DFT results

compound; case; method; remark; mean surface M–(μ_2-OH) distance [angstrom]; mean QTAIM charge of surface OH with 2 nearest-neighbour cations [e]; average M–H2O bond length for surface H2O coordinated to 1 cation [angstrom]; avg. H2O Bader charge (at the surface, bound to 1 cation) [e]
freestanding (001)-oriented film of TiO2 in the α-PbO2 structure (Pbcn, 6 cation layers thick); 2×1 slab with H2O adsorbed on both sides, 3 per 50 Å² on each, indexed to a 4.5 × 5.5 × 4.9 Å cell; r2SCAN+rVV10; not checked against measurements; 2.02; -0.62; 2.15; 0.03